According to HSE06 hybrid DFT, ZrWCoSi2 (space group I-4m2) (remark: doubtful) has a V/N of 15 Å3/atom. At the DFT (PBEsol) level, LaMg6Al2 (space group P4/mmm) shows a lowest zone-center optical phonon frequency (negative if imaginary) of 94.12 1/cm, a phonon-limited in-plane resistivity ρab at 300 K of 13.51 micro-ohm cm, a ρph(300 K) along c of 14.72 micro-ohm cm, an electron-phonon coupling constant λ of 0.261 and a mean free path of electrons at 300 K of 13.76 nm. According to DFT (PBEsol), K5AuI4 (space group I4/mmm) has a formation energy of -1.3 eV per atom. According to HSE06 hybrid DFT, Ca2RhAgGa (space group Imm2) (using the Ca2RhCuGa cell parameters) has a lowest zone-center optical phonon frequency (negative if imaginary) of 90.25 1/cm. According to M11, MgZnO2 (space group Pmmn) (at 8 GPa) has a calculated band-gap energy of 11.1 eV. In the lab, Mg0.5Zn0.5O (alloy) shows a band gap of 4.5 eV (film, metastable solid solution). According to WC, TaPt (space group R-3m) has a calculated band-gap energy of 0.0 eV. When TaPt (phase not stated) is measured, the band gap is 0 eV (a metal, no gap). According to rMS-RPBEl, In5N3Sb2 (space group R-3m) has a mean density of states in a window of roughly ±0.2 eV centred on EF of 0.290 states/eV per atom. According to PET-MAD-S 1.6 (machine-learned potential), AgSbSe (space group Pnma) has a formation energy of -0.1 eV per atom. At the r2SCAN meta-GGA level, CGe5Si2 (space group P3m1) shows a formation energy of 0.3 eV per atom. According to OFR2, PtAlSi (space group F-43m) has a V/N of 16 Å3/atom. According to r2SCAN meta-GGA, Mo4SnPb3O16 (space group R3) (remark: doubtful) has a hole conductivity effective mass (directional harmonic mean) of 4.394 m0. At the PET-OMat-S (machine-learned potential) level, Pt2MgGa (space group P4/mmm) shows a V/N of 16 Å3/atom. At the HSE06+D3 level, BeS (space group P-3m1) (-3% biaxial strain in the (0001) plane) shows a calculated band-gap energy of 4.5 eV. In the lab, unstrained BeS (F-43m) shows a band gap of 5.5 eV. According to MS1, Pt2AgIn (space group P4/mmm) has a formation energy of -0.3 eV per atom. According to DFT (PBEsol), Zn2ZrO4 (space group Pbam) has a V/N of 12 Å3/atom. According to PET-OMat-S (machine-learned potential), AgCuV2O4 (space group P-6m2) (remark: doubtful: it relaxed to a cell whose proportions differ from the given one's by over 8%; without LO-TO splitting) has a highest optical phonon frequency at Γ of 668 1/cm.